First-principles data

According to r2SCAN meta-GGA, an O atom (bonded to 1 Ga and 2 Zn at 1.85 to 1.93 Å) in amorphous Ga-Zn oxide (Ga:Zn = 1:2) (defect-free, quenched sample 7) (remark: such values missed their lab check; a learned potential made the glass) has a NQCC C_Q for ¹⁷O of 4.81 MHz and an EFG tensor asymmetry of 0.54.
According to r2SCAN meta-GGA, an O atom (bonded to 2 In and 1 Zn; 3.62 Å from the defect) at an O vacancy (charge 0; the missing O was bonded to 2 In and 2 Ga; nearest metals Ga at 1.8 Å, In at 1.9 Å, Ga at 2.4 Å, In at 2.6 Å and Ga at 3.4 Å) in a-InGaZnO4 at a low density of 5.53 g/cm³ (remark: such values missed their lab check; a learned potential made the glass) has a NQCC C_Q for ¹⁷O of 5.37 MHz and an EFG tensor asymmetry of 0.17.